Calculated properties

Mg2TeSe (I-42d), interstitial H, in the growth that favours it most; r2SCAN+rVV10 with HSE06 band edges; defect formation enthalpy with the Fermi energy at midgap: 1.97 eV
Ag2CdSnSe2S2 (Fmm2), F on S's site; r2SCAN+rVV10 with HSE06 band edges; (+/−) charge transition level above the VBM: 0.70 eV; (+/−) charge transition level below the CBM: 0.20 eV